harmonic transition-state theory on rev-vdW-DF2 predicts that the reaction CH3C(C)CH2* + O* → CH3C(C)CH* + OH* on Ru(0001) (remark: this method missed its lab check on barriers) has a 200 °C forward rate constant per site at unit coverages, log10(k/s⁻¹) of -1.3, a 300 °C forward rate constant per site at unit coverages, log10(k/s⁻¹) of 1.2, a 400 °C forward rate constant per site at unit coverages, log10(k/s⁻¹) of 3.0 and a lg(k_rev/s⁻¹) at 300 °C, site-normalised, unit coverages of 4.8.